Simulation summary

rev-vdW-DF2//r²SCAN+rVV10 run on H-passivated Ge(111) slab, one H per top Ge atom, with 3.2 HCl per square nanometre adsorbed on it, in-plane supercell area: 1.25 nm2 (remark: a rebuilt layer, which a real surface needn't reach; r2SCAN+rVV10 missed its lab check on level shifts) finished: shift of the vacuum level from the unmodified surface (against the potential deep in the slab) = 0.49 eV
r²SCAN+rVV10 run on hydroxylated tetragonal SrTiO₃(001) (SrO termination, reconstructed) with Sr-Sr bridging OH and lattice OH, after replacing 3.3 OH per nm² with Cl, in-plane supercell area: 1.21 nm2 finished: shift of the vacuum level from the unmodified surface (against the potential deep in the slab) = 2.63 eV
r²SCAN+rVV10 run on restructured a-Si₃N₄ with NH₂ and NH groups after adsorption of 3.4 HF molecules per nm², in-plane supercell area: 1.16 nm2 (remark: a rebuilt layer, which a real surface needn't reach; one patch of a glass that a learned potential made; the starting surface has a lower form) finished: shift of the vacuum level from the unmodified surface (against the potential deep in the slab) = -0.16 eV
rev-vdW-DF2//r²SCAN+rVV10 run on I/Si(111), coverage 7.8 I nm⁻², adsorbed on the clean 2×2 adatom/rest-atom reconstruction, in-plane supercell area: 1.53 nm2 (remark: a rebuilt layer, which a real surface needn't reach; r2SCAN+rVV10 missed its lab check on level shifts) finished: shift of the vacuum level from the unmodified surface (against the potential deep in the slab) = 0.24 eV
RPBE//r²SCAN+rVV10 run on α-quartz SiO2(0001) with 9.7 F per nm², after adsorbing 5.6 HF per nm², 1.44 nm² cell (remark: a rebuilt layer, which a real surface needn't reach) finished: shift of the vacuum level from the unmodified surface (against the potential deep in the slab) = 0.29 eV
HSE06//r²SCAN+rVV10 run on fluorinated (001) surface of monoclinic HfO₂, with 7.6 bridging F per nm², after adsorbing 3.8 HF per nm², in-plane supercell area: 1.05 nm2 (remark: the starting surface has a lower form) finished: shift of the vacuum level from the unmodified surface (against the potential deep in the slab) = 0.25 eV